{"compound": "dissociation of adsorbed CH3CH2OH into adsorbed CH3CHOH and H on the Rh(111) surface precovered with 1.9 MeCp ligands per nm²", "system": "surface cell area 1.57 nm²", "method": "rev-vdW-DF2", "remark": "this method missed its lab check on clean surfaces' barriers; it binds differently on the clean surface; the clean surface's cell may differ in width", "transition-state destabilization relative to the clean surface, both energies referenced to the gas (positive = less stable) [eV]": 0.11}
{"compound": "aminated monoclinic HfO2(001), with 3.8 bridging NH2 and 3.8 bridging OH per nm², then modified (added HCl: 1.9 per nm²)", "system": "recoil ejection of HfCl from the surface, single trajectory, E_recoil = 25.11 eV, HfCl with its bridging ligands kicked collectively along the outward normal, 6 Hf–O + 1 Cl–Hf bonds to the surface, Hf depth 3.18 Å below the top atom, cell area 1.06 nm², 0 K", "method": "r²SCAN molecular dynamics", "remark": "may be off, as the trajectory didn't conserve energy well", "potential energy change at 104.8 fs [eV]": 14.26, "potential energy change at 133.3 fs [eV]": 15.50, "potential energy change at 167.43 fs [eV]": 15.39, "potential energy change at 204.72 fs [eV]": 17.15, "potential energy change at 255.43 fs [eV]": 17.55, "potential energy change at 309.36 fs [eV]": 16.55}
{"compound": "amorphous indium gallium oxide with an atomic In:Ga ratio of 3:1", "system": "O atom (bonded to 1 In and 2 Ga; 3.23 Å from the defect) at an O vacancy (charge +2; the missing O was bonded to 3 In; nearest metals In at 2.4 Å, In at 2.6 Å, In at 2.8 Å, In at 2.8 Å and Ga at 2.9 Å)", "method": "r2SCAN", "remark": "such values missed their lab check; a learned potential made the glass", "¹⁷O quadrupole coupling constant (C_Q) [MHz]": 6.10, "quadrupolar asymmetry": 0.18}
{"compound": "6-cation-layer rutile (P42/mnm) TiO2(110) slab in vacuum", "system": "(2×1) surface supercell, unpassivated, 1 Ba_Ti + 1 V_O per 38 Å², dopants in the top cation layer", "method": "PBEsol on r²SCAN+rVV10 geometries", "remark": "the same calculation in r2SCAN+rVV10 missed its lab check", "Ba segregation energy relative to the film center, negative if favourable [eV per Ba]": -1.412}
{"compound": "InP", "space_group": "F-43m, #216", "system": "O substituting for P at the In core of the Lomer edge dislocation, Burgers vector 1/2⟨110⟩, line along ⟨110⟩, glide plane (001), core structure: 5/7 ring, one defect per 16.7 Å of line", "method": "HSE06 on r²SCAN geometries", "remark": "the same calculation in r2SCAN missed its lab check in Si; includes the potential of a charged line, which depends on the cell; the crystal between the cell's cores is strongly sheared", "segregation energy to the dislocation for charge state +1, sign chosen so that positive means attraction [eV]": 1.70}
{"compound": "Al2O3 on SiO2 (both amorphous)", "system": "O vacancy (charge 0; 2.6 Å into the amorphous Al2O3 from the interface; nearest its centre are Al at 1.5 Å, Al at 1.7 Å and O at 2.2 Å) in a stack", "method": "PBEsol on HSE06 geometries", "remark": "atoms' shifts narrowly missed their lab check; one small model of the interface", "defect-induced initial-state Al 2p core-level shift for one atom 1.5 Å from the defect center [eV]": -0.27, "defect-induced initial-state Al 2p core-level shift for one atom 1.7 Å from the defect center [eV]": -0.13, "defect-induced ΔE_B(O 1s) (initial state, one atom 2.2 Å from the defect center, lower of 2 distinct values there) [eV]": 0.24, "defect-induced chemical shift of the oxygen 1s binding energy (initial state, one atom, higher-valued of 2 environments at 2.2 Å from the defect centre) [eV]": 0.49, "defect-induced initial-state Al 2p core-level shift for one atom 2.4 Å from the defect center [eV]": -0.08, "defect-induced initial-state O 1s core-level shift for one atom 2.7 Å from the defect center [eV]": -0.30}
{"compound": "Hf0.5Zr0.5O2 on SiO2 (both amorphous)", "system": "O vacancy (charge 0; 2.7 Å into the amorphous Hf0.5Zr0.5O2 from the interface; nearest its centre are Zr at 1.9 Å, O at 2.0 Å and Hf at 2.0 Å) in a stack", "method": "PBEsol on HSE06 geometries", "remark": "atoms' shifts narrowly missed their lab check; one small model of the interface", "defect-induced initial-state Hf 4f core-level shift for one atom 3.2 Å from the defect center [eV]": -0.13, "defect-induced initial-state Hf 4f core-level shift for one atom 3.5 Å from the defect center [eV]": -0.06, "defect-induced initial-state Zr 3d core-level shift for one atom 3.6 Å from the defect center [eV]": 0.05, "defect-induced initial-state O 1s core-level shift for one atom 3.6 Å from the defect center [eV]": -0.19}
{"compound": "Al at the Σ11 (113)[1-10] symmetric tilt grain boundary of fcc Au", "system": "1 solute atom per 0.71 nm²", "method": "r2SCAN", "remark": "only its sign was checked against measurements; a lower, rearranged form isn't counted", "solute-induced change in the work of separation per solute atom in the Rice-Wang model, solute staying where cleavage leaves it (negative = embrittling) [eV]": 0.67, "ΔW_sep per unit area, no solute redistribution after cleavage [J/m²]": 0.15}